Calculated properties

crystal & space group & system & method & remark & result \\
\hline
ZrPt$_2$Zn & #225 & - & DFT-HSE06 & - & DOS within ~0.2 eV of E$_F$ 0.393 states/eV per atom; ⟨v$_F$⟩ 8.477 10⁵ m/s \\
Au2AgNiIn2 & C2 & +2% biaxial strain in the (010) plane & DFT (LDA) & - & DOS within ~0.2 eV of E$_F$ 0.440 states/eV per atom \\
Ta$_4$CuGa & #97 & - & r2SCAN-L & - & DOS within ~0.2 eV of E$_F$ 0.636 states/eV per atom \\
Ta$_2$Ti$_2$CN$_3$ & #156 & - & DFT (LDA) & - & DOS within ~0.2 eV of E$_F$ 0.760 states/eV per atom; largest single-site spin moment (m$_{max}$) 0.013 μ_B \\
MoGe & Pm-3m & - & DFT-r2SCAN & - & DOS within ~0.2 eV of E$_F$ 1.196 states/eV per atom \\
HfZr$_2$Ru$_3$ & #123 & -1.5% uniaxial strain along [001] & DFT (LDA) & - & DOS within ~0.2 eV of E$_F$ 0.311 states/eV per atom \\
ordered Ta$_{0.125}$Nb$_{0.875}$ & #123 & on the lattice of TaW7 & DFT-r2SCAN & - & DOS within ~0.2 eV of E$_F$ 1.296 states/eV per atom \\
SrCoSi$_6$ & #123 & on the lattice of SrCoAl6 & vdW-DF2 & doubtful: a control may not isolate what it is meant to, or may not be quite as described & DOS within ~0.2 eV of E$_F$ 0.356 states/eV per atom \\
PbSi$_3$Ge$_4$ & #160 & -1.5% biaxial strain in the (0001) plane & DFT-HSE06 & - & DOS within ~0.2 eV of E$_F$ 0.104 states/eV per atom; strain energy 5.030 meV atom⁻¹; half-trace of the in-plane stress tensor (compression negative) -2.377 GPa \\
γ-FeSi$_2$ & - & +0.5% biaxial strain in the (111) plane & DFT (LDA) & - & DOS within ~0.2 eV of E$_F$ 0.841 states/eV per atom; ⟨v$_F$⟩ 4.175 10⁵ m/s; strain energy 0.433 meV atom⁻¹; half-trace of the in-plane stress tensor (compression negative) 1.099 GPa \\
Ba$_2$Zn$_2$As$_2$O & #139 & - & DFT-PBEsol & - & DOS within ~0.2 eV of E$_F$ 0.252 states/eV per atom; G$_{Hill}$ 22.95 GPa; VRH Young's modulus 57.81 GPa; elastic stiffness coefficient c$_{11}$ 82.23 GPa; elastic stiffness coefficient c$_{12}$ 58.10 GPa; elastic stiffness coefficient c$_{13}$ 14.47 GPa \\
Ti$_4$RhCu$_3$ & #99 & - & DFT-r2SCAN & - & DOS within ~0.2 eV of E$_F$ 0.638 states/eV per atom \\